## SnC7 (space group P-43m)
LAK results
calculated band gap Eg: 1.83 eV